DFT results

free-standing (111) slab of polar orthorhombic (Pca21) ZrO<sub>2</sub> with 6 cation layers, polar axis c, with 1 × (OH⁻ added on the positive face and H⁺ added on the negative face), doped with 2 N for O and 1 O vacancy per 46 Å² cell, dopants in the middle layers
functional: PBEsol on r²SCAN+rVV10 geometries
remark: not checked against measurements; the doped film is only metastable
solution energy with NH<sub>3</sub> consumed and H<sub>2</sub>O released: 2.731 eV per N

a free-standing (001) film of 6 cation layers cut from antipolar orthorhombic (Pbca) HfO2, indexed on a 10.0 × 5.2 × 5.0 Å cell, bare, doped with 2 N for O and 1 O vacancy per 52 Å² cell, dopants in the middle layers
functional: r²SCAN+rVV10
remark: not checked against measurements; includes a rearrangement of a face
solution energy with NH<sub>3</sub> consumed and H<sub>2</sub>O released: 3.290 eV per N
magnitude of the dopant-induced change in the vacuum potential step across the slab: 2.30 eV

isolated slab with 6 metal-atom layers built from bulk P21/c Hf<sub>0.5</sub>Zr<sub>0.5</sub>O<sub>2</sub> in the (001) orientation, Hf and Zr in alternate planes, 2×1 cell, bare, doped with 1 N for O and 1 F for O per 53 Å² cell, dopants in the middle layers
functional: LDA on r²SCAN+rVV10 geometries
remark: not checked against measurements
N dopant solution energy vs. HF and NH<sub>3</sub> taken in and H<sub>2</sub>O expelled: 1.729 eV per N